Calculated properties

compound & symmetry & case & theory & remark & result \\
\hline
diamond-cubic germanium & #227 & O$_{Ge}$ defect, at the measured lattice, charge -2, atom: Ge with 1 O at 1.83 Å and 3 Ge at 2.44 to 2.56 Å, 1.8 Å from the defect & r2SCAN ΔSCF & such values missed their lab check; one k-point can split like atoms by about 0.3 eV & initial-state term of ΔE$_{B}$(Ge 2p) (defective minus perfect crystal) -0.03 eV; final-state contribution to the Ge 2p core-level shift relative to the perfect crystal 0.18 eV \\
zinc-blende Si$_{0.5}$Ge$_{0.5}$ & - & Zn$_{i}$ defect, an ordered alloy, charge +2, atom: Ge with 4 Si at 2.40 to 2.47 Å and 1 Zn at 2.82 Å, 2.8 Å from the defect & r2SCAN ΔSCF & such values missed their lab check; one k-point can split like atoms by about 0.3 eV & initial-state term of ΔE$_{B}$(Ge 2p) (defective minus perfect crystal) 0.75 eV \\